{"compound": "hexagonal Lu-Pd-In compound LuPdIn", "space_group": "P-62m, No. 189", "system": "monocrystalline with (10-10) top facet, current flow in the plane of that facet and normal to [0001], zero surface specularity", "method": "r2SCAN + a Boltzmann size-effect model", "remark": "not checked against measurements; its bulk resistivity comes from a calculation that missed its lab check; the phonons aren't converged", "electrical resistivity as a 5 nm thin film at 295 K [micro-ohm cm]": 80.4, "electrical resistivity as a 10 nm thin film at 295 K [micro-ohm cm]": 68.8, "electrical resistivity as a 20 nm thin film at 295 K [micro-ohm cm]": 62.3}
{"compound": "B2 AgSc", "space_group": "Pm-3m, No. 221", "system": "single-crystalline, specularity parameter p = 0, average over crystal orientations", "method": "RPBE + a Boltzmann size-effect model", "remark": "not checked against measurements; its bulk resistivity comes from a calculation that missed its lab check", "electrical resistivity as a 5 nm thin film at 295 K [micro-ohm cm]": 29.5, "electrical resistivity as a 10 nm thin film at 295 K [micro-ohm cm]": 23.7, "electrical resistivity as a 20 nm thin film at 295 K [micro-ohm cm]": 20.8, "electrical resistivity as a 50 nm thin film at 295 K [micro-ohm cm]": 19.3}
{"compound": "hexagonal MgB2", "system": "monocrystalline with (11-20) top facet, current flow in the plane of that facet and normal to [0001], zero surface specularity", "method": "r2SCAN + a Boltzmann size-effect model", "remark": "not checked against measurements; its bulk resistivity comes from a calculation that missed its lab check", "electrical resistivity as a 5 nm thin film at 295 K [micro-ohm cm]": 13.3, "electrical resistivity as a 10 nm thin film at 295 K [micro-ohm cm]": 10.3, "electrical resistivity as a 20 nm thin film at 295 K [micro-ohm cm]": 8.47}
{"compound": "ε-Ti2N", "space_group": "P42/mnm, No. 136", "system": "single-crystalline, (100) top surface, I ∥ [001], specularity parameter p = 0 at all surfaces", "method": "r2SCAN + a Boltzmann size-effect model", "remark": "not checked against measurements; its bulk resistivity comes from a calculation that missed its lab check", "electrical resistivity as a 5 nm thin film at 295 K [micro-ohm cm]": 17.4, "electrical resistivity as a 10 nm thin film at 295 K [micro-ohm cm]": 15.1, "electrical resistivity as a 20 nm thin film at 295 K [micro-ohm cm]": 14.0}